MgH2OCl2 [Pnma], (100) surface, 13.2 Å film by N12-SX => calculated band gap 6.24 eV
AuSn4Sb3 [Pmn21] by PBEsol => density of states within about 0.4 eV of the Fermi level 0.225 states/eV per atom
ScVO4 [P2/c], neutral V vacancy, 48-atom cell by AM05+U => net spin moment of the cell 4.996 μB, largest spin moment on one atom 1.050 μB
tetragonal In2Ga3As4Sb(100) surface [I-4m2], slab thickness = 6.3 Å by r²SCAN (remark: doubtful) => work function 4.63 eV